First-principles data

| Crystal | Space group | Case | Functional | Remark | E_f [eV] |
|---|---|---|---|---|---|
| Co2GaHf | P63/mmc | neutral native Ga interstitial (Ga(i)), 32-atom supercell, referenced to the pure elements | BEEF-vdW | doubtful: it includes the strain energy of another functional's geometry | 0.07 |
| La3P2 | R-3m | neutral La vacancy (V(La)) (3-fold site), P-rich environment, 35 atoms per supercell | SevenNet-l3i5 (machine-learned potential) | - | 0.18 |
| Hf5Si4 | P-31m | neutral interstitial O atom (O(i)), Si-rich environment, 54 atoms per supercell | SevenNet-l3i5 (machine-learned potential) | - | -2.52 |
| Al2FeMnRh2Ti2 | P-4m2 | neutral Al vacancy (V(Al)), 32-atom supercell, referenced to the pure elements | r2SCAN+rVV10 | doubtful | 3.22 |
| AgAu2In2Sn | P-4m2 | neutral Sn-on-Ag antisite (Sn(Ag)), 24-atom supercell, referenced to the pure elements | r2SCAN | doubtful | -0.51 |
| Y3AgAl3Ge2 | P31m | neutral Y vacancy, 27-atom cell, from the pure elements | PBEsol | - | 2.76 |
| CHfN3Zr3 | Pm-3m | neutral N-on-C antisite (N(C)), 32-atom supercell, referenced to the pure elements | HSE06 | doubtful: it includes the strain energy of another functional's geometry | -1.38 |
| CaCo2PSi | I4mm | neutral Si vacancy (V(Si)), 25-atom supercell, referenced to the pure elements | HSE06 | doubtful: it includes the strain energy of another functional's geometry | 2.98 |
| In2Mg3O8Sn | Cm | neutral O vacancy (V(O)) (site 2 of 8), 28-atom supercell, referenced to the pure elements | MACE-MPA-0+D3(BJ) (machine-learned potential) | - | 4.57 |
| SnZr2 | Pnma | neutral Zr vacancy (V(Zr)) (site 1 of 2), Zr-rich environment, 24 atoms per supercell | WC | doubtful: it includes the strain energy of another functional's geometry | 2.48 |
| SSc2Se | P63/mmc | neutral Sc vacancy (V(Sc)), 32-atom supercell, referenced to the pure elements | SOGGA | doubtful: it includes the strain energy of another functional's geometry | 2.04 |
| Cl4FK2V | P4/mmm | neutral F vacancy (Vac(F)), 32-atom supercell, referenced to the pure elements | PBEsol | - | 5.00 |
| In3Ga5N8 | Pm | neutral In vacancy (site 1 of 3), 32-atom cell, from the pure elements | PBEsol | - | 5.98 |
| Ir2SbY5 | Fmmm | neutral Ir-on-Sb antisite (Ir(Sb)), 32-atom supercell, referenced to the pure elements | r2SCAN | - | 1.28 |
| IrYZn | P31m | neutral native Y interstitial (Y(i)), 27-atom supercell, referenced to the pure elements | PET-OMat-S (machine-learned potential) | doubtful: a label or description may not fit the structure that was computed | 2.25 |
| AgAsO3 | R-3 | neutral Ag-on-As antisite (Ag(As)), 30-atom supercell, referenced to the pure elements | PBEsol | - | 5.39 |